First-principles data

optB88-vdW predicts that Cu₂Ir₇Y₂La (space group C2/m) has an electronic density of states near the Fermi level (within about 0.4 eV) of 0.721 states/eV per atom. CAM-B3LYP gives a neutral As-on-Ga antisite (next to 2 As and 2 Sb) in Ga2Al2AsSb3 (space group Pmm2) (32-atom cell) a calculated largest gap near E_F of 2.788 eV and a calculated HOMO-LUMO gap of 2.788 eV. HSE06 predicts that Ti₂C (space group P-62m) has an electronic density of states near the Fermi level (within about 0.4 eV) of 0.407 states/eV per atom. MACE-MPA-0 (machine-learned potential) predicts that neutral Sbᵢ in Ba₅Sb₃ (space group P6₃/mcm) (32-atom cell, Sb-rich) has a formation enthalpy of -1.22 eV. PBEsol gives PdMg₂ (space group I4/mcm) a C44 of 27.61 GPa, a Poisson's ratio (Voigt–Reuss–Hill average) of 0.304, an isotropic aggregate V_P of 4.769 km s⁻¹, a transverse wave speed c_T in a polycrystalline solid of 2.529 km s⁻¹ and a Debye temperature (elastic) of 317.1 K. MACE-MPA-0 (machine-learned potential) predicts that neutral Ta_Ti in Ru₃NbTaTi (space group P4mm) (24-atom cell, from the pure elements) has a formation enthalpy of 0.90 eV. r²SCAN predicts that Fe₂O₃ (space group R-3c) has an electronic density of states near the Fermi level (within about 0.2 eV) of 0.913 states/eV per atom, a spin polarization around the Fermi energy of -33.50 % and a highest spin moment of any atom of 3.038 μ_B. Experimentally, Fe2O3 (hematite, R-3c) has an ordered moment of 4.9 μB (for Fe, bulk). HSE06 predicts that neutral Va_Sn (site 2 of 2) in SnHfO₄ (space group Pmmm) (24-atom cell, from the pure elements) (remark: doubtful: it includes the strain energy of another functional's geometry) has a formation enthalpy of 13.56 eV. HSE06 predicts that the (010) surface of Ru3CuAl6 (space group Amm2) (4.3 Å film) has a calculated band-gap energy of 0.00 eV. vdW-DF-cx gives Se_Bi in BiZnSrF (space group P4/nmm) (1 in 8) a calculated HOMO-LUMO gap of 0.000 eV. HSE06 gives the (110) surface of ZrRhCuIn (space group F-43m) (9.1 Å film) an electronic density of states near the Fermi level (within about 0.2 eV) of 0.488 states/eV per atom. r²SCAN gives Sr2SiO4 (space group Fddd) a calculated band-gap energy of 4.63 eV.